DFT results

[r2SCAN] NbAg5 [P4/mmm]: reflectivity R(λ = 589 nm) = 70.77 %, RI at 589 nm = 1.588, extinction coefficient κ (λ = 589 nm) = 3.877, RI at 193 nm = 1.090, extinction coefficient κ (λ = 193 nm) = 1.581
[r2SCAN] cubic BaYAg4 [F-43m]: reflectivity R(λ = 589 nm) = 58.82 %, RI at 589 nm = 1.625, extinction coefficient κ (λ = 589 nm) = 2.982, RI at 193 nm = 0.859, extinction coefficient κ (λ = 193 nm) = 1.674
[optPBE-vdW] tetragonal MgTaIr2 [P4/mmm]: reflectivity R(λ = 589 nm) = 52.73 %, RI at 589 nm = 4.373, extinction coefficient κ (λ = 589 nm) = 2.852, RI at 193 nm = 1.483, extinction coefficient κ (λ = 193 nm) = 2.436
[SOGGA11] orthorhombic WTe2 [Cmce]: reflectivity R(λ = 589 nm) = 52.80 %, RI at 589 nm = 3.205, extinction coefficient κ (λ = 589 nm) = 3.079, RI at 193 nm = 2.038, extinction coefficient κ (λ = 193 nm) = 2.008